Computed values

Compound, Symmetry, System, Method, Remark, Result, experiment
Ti-Cr compound TiCr2, I4/mmm, (107) slab, DFT-r2SCAN, -, surface energy 2.24 J/m², -
ScSb5O14(111) surface, P-1, on: cation, DFT-r2SCAN, with the NH3 split, adsorption energy of NH3 on a metal or metalloid ion -2.82 eV, -
hafnium zirconium selenide (HfZrSe4), C2/c, -, r²SCAN+rVV10, -, theoretical band gap 0.65 eV, -
tetragonal WO3, P4/nmm, -, DFT-r2SCAN, -, elongation of the equilibrium shape 1; flatness of the equilibrium shape 1.96; share of the equilibrium shape on its main form of face 80 %; mean surface energy of the equilibrium shape 0.48 J/m²; formation energy of a 5 nm particle -2.243 eV per atom; sphericity of the equilibrium shape 0.82, -
calcium gallium oxide (CaGa2O4), Pna2_1, -, "r²SCAN+U, scaled to measurement", -, energy of Mn²⁺'s emission from r2SCAN+U 2.19 eV, -
bismuth platinum telluride (BiPtTe), P2_1/m, -, r²SCAN+D4, -, density 11.28 g/cm³; energy above competing phases 29 meV/atom; states at Fermi level 0.44 per eV per atom, "BiPtTe (maslovite, Pa-3): density 11.81 g/cm³"
sodium chromium fluoride (NaCrF6), P4_2/mcm, (112) slab, r²SCAN+U+rVV10, -, surface energy 0.28 J/m², -
Co-Ni-Os-Pt compound Co2Ni8OsPt9, I4/m, -, DFT-r2SCAN, -, formation energy -0.07 eV per atom, -